r²SCAN predicts that a neutral Se-on-S antisite (next to 1 Hg and 3 Zn) in Hg2Zn3S4Se in Cm (30-atom cell, from the pure elements) has a defect formation energy of 0.11 eV.